DFT results

According to HSE06 on r²SCAN geometries, a Ga atom (with a share of the trapped electrons; neighbours O at 1.87, 1.87 and 1.93 Å; nearest metal In at 2.65 Å; 3.41 Å from the defect) at interstitial H (charge -1; as a hydroxyl; nearest metals Ga at 2.4 Å, In at 2.5 Å, In at 2.6 Å, Ga at 2.9 Å and In at 3.1 Å) in amorphous InGaZnO_x (In/Ga/Zn molar ratio 3/1/1) (remark: such values missed their lab check; a learned potential made the glass; it may ionize in a larger cell; metals trap two of the electrons, and in HSE06 such forms are almost never as stable as charge +1; includes a lasting rearrangement of the glass; the sign means little, as η is near 1) has a ⁷¹Ga quadrupole coupling constant (C_Q) of 14.6 MHz and an asymmetry parameter of the nuclear quadrupole interaction of 0.76. According to ωB97X-D3(BJ), the gas-phase ligand exchange AlH2(CH3) + BH3 → AlH3 + BH2CH3 has an entropy of reaction at 298 K and 1 bar of -3.7 J/(mol K) and a zero-point energy correction to the reaction enthalpy of 0.4 kJ mol⁻¹. At the harmonic transition-state theory on rev-vdW-DF2 level, the reaction Ru(C6H6)(tmm)* → Ru(CH2C(CH)CH2)(C6H6)* + H* on Ru(0001) precovered with 7.5 CO per nm² (1.59 nm² cell, tmm: trimethylenemethane) (remark: this method missed its lab check on clean surfaces' barriers; any barrier to entering the layer is left out; may be too fast, as any rise to the separated fragments isn't counted) shows a log10 of the reactive sticking coefficient at 300 °C, neglecting site blocking by the layer of 0.0. At the r²SCAN level, interstitially incorporated Co in amorphous MgAl<sub>2</sub>O<sub>4</sub> (charge +3, Fermi level at the gap centre, ⟨lowest-energy site⟩ averaged over the simulation cells) (remark: not checked against measurements; a learned potential made the glass) shows a solution energy with respect to elemental bulk Co of 4.15 eV and an E<sub>sol</sub> vs. isolated Co atom of -0.47 eV. At the r²SCAN level, an O atom (bonded to 1 In and 3 Zn; 3.11 Å from the defect) at an O vacancy (charge +2; the missing O was bonded to 1 In, 1 Ga and 2 Zn; nearest metals Zn at 1.9 Å, Zn at 2.2 Å, Ga at 2.4 Å, In at 2.6 Å and Zn at 3.1 Å) in amorphous InGaZnO_x (In/Ga/Zn molar ratio 5/1/6) (remark: such values missed their lab check; a learned potential made the glass) shows an electric quadrupole coupling constant C_Q of the O-17 nucleus of -2.83 MHz and an asymmetry parameter of the nuclear quadrupole interaction of 0.50. At the rev-vdW-DF2 level, C/CoAl(110) (Al/Co termination, O precoverage 6.6 nm⁻²) (slab area 0.91 × 10⁻¹⁴ cm² per cell) shows a shortest C-Co distance (adsorbate C, surface Co) of 1.74 Å and a shortest C-Al distance (adsorbate C, surface Al) of 2.10 Å. At the r²SCAN level, Ir incorporated on the Ti sublattice (Ir<sub>Ti</sub>) in tetragonal strontium titanate (spin magnetic moments of 1 and 0 μB in charge states 0 and -1, respectively) (remark: depends on the cell's size; may include a distortion of the host itself; such values missed their lab check) shows a Franck–Condon energy E<sub>FC</sub> in final charge state 0, from the ground-state geometry of initial charge state -1 of 0.65 eV, a dimensionless Huang–Rhys coupling constant S for the defect relaxing in charge state 0 from its charge -1 geometry of 13, a 1D effective phonon energy ħΩ, charge 0, 0/-1 CCD of 37 meV, a Franck–Condon energy E<sub>FC</sub> in final charge state -1, from the ground-state geometry of initial charge state 0 of 0.66 eV, a dimensionless Huang–Rhys coupling constant S for the defect relaxing in charge state -1 from its charge 0 geometry of 13 and a 1D effective phonon energy ħΩ, charge -1, 0/-1 CCD of 38 meV. According to HSE06, C on Si's site near the interface of nitrided SiO2 on the polar faces of 4H-SiC (2.7 Å into the amorphous SiO2 from interface 2, the C face, (000-1), of 4H-SiC against nitrided SiO2, at a site bonded to 4 O, Fermi level at the VBM of 4H-SiC, against graphite and Si) (remark: one site in one model; not checked against measurements) has a formation energy of the defect with charge q = 0 of 6.70 eV.